DFT results

* an O vacancy near the interface of GeO2 on Ge(001), 2.7 Å into the amorphous GeO2 from interface 1, at a site bonded to 2 Ge: HSE06 (remark: one site in one model; one charge is only metastable; includes a wider rearrangement of the stack; its rebonding leaves an atom further out short of a bond; not converged with the cell's size; this method missed its lab check) thermodynamic transition level ε(0/-2) relative to the Ge valence band maximum 0.68 eV, depth of the (0/-2) transition level below the Ge conduction band edge -0.01 eV, ε(0/-2) − E_VBM, a-GeO2 4.15 eV, separation between the amorphous GeO2 conduction-band edge and the 0/-2 trap level, E_C − E_t 1.04 eV